Simulation summary

With PBE, we obtain for PdNiSi2 (space group P21/m) a lattice parameter a of 5.417 Å, a b-axis lattice constant of 3.414 Å, a c lattice constant of 5.922 Å, a calculated density of 6.711 g/cm^3, a mean NN distance of 2.350 Å and a conventional unit cell angle β of 90.45 °.
With PBEsol, we obtain for ordered Ti<sub>2</sub>In<sub>0.5</sub>Al<sub>0.5</sub>N (space group P-6m2, no. 187) (-1.2% biaxial strain in the (11-20) plane) a volume per atom of 13.2 Å3/atom.
With PBE, we obtain for HfTaO<sub>4</sub> (space group Cmmm, no. 65) a volume per atom of 12.4 Å3/atom.
Calculations on FeNiB2 (space group Pmn21) (+1.5% uniaxial strain along [100], other dimensions held) with PBE yield a calculated bandgap of 0.00 eV.
With PET-OMAD-S+D3(BJ) (machine-learned potential), we obtain for MgZn<sub>2</sub>S<sub>2</sub>Se (space group P3m1, no. 156) (+1.5% biaxial strain in the (0001) plane) a strain energy of 3.661 meV atom⁻¹ and a ⟨σ<sub>∥</sub>⟩ (tension positive) of 1.874 GPa.
Calculations on GeSi<sub>5</sub> (space group Imm2, no. 44) (at 4 GPa) with GFN1-xTB (tight binding) yield a softest optical mode frequency at q = 0 (negative if unstable) of 92.62 1/cm.
With PBE, we obtain for BaCuP (space group P63/mmc) an enthalpy of formation of -0.76 eV per atom.
Calculations on MgZn<sub>5</sub>O<sub>6</sub> (space group R3, no. 146) (-1% biaxial strain in the (0001) plane) with PBEsol yield a calculated bandgap of 1.08 eV.